ωB97X-D3(BJ) gives the gas-phase proton-transfer reaction SiH2I2 + HBr → SiHBrI2 + H2 a new Si–Br bond length in the first product of 2.20 angstrom, a first-product Mayer bond order for the newly created Si–Br bond of 1.21, a q_Hirshfeld(Si) in product 1 of 0.23 e, a second-product H–H separation for the newly formed bond of 0.76 angstrom and a MBO of the newly formed H–H bond in the second product of 1.00.